First-principles data

* V_O near the a-Al2O3/bixbyite-In2O3(001) interface, 4.8 Å inside c-In2O3 (bixbyite) from interface #2, site with 4 In neighbours: TASK (remark: one site in one model; not converged with the cell's size; the same calculation in HSE06 missed its lab check) transition level above valence band of bixbyite In2O3 (+2/+1) 1.92 eV, transition level above valence band of bixbyite In2O3 (+1/0) 1.98 eV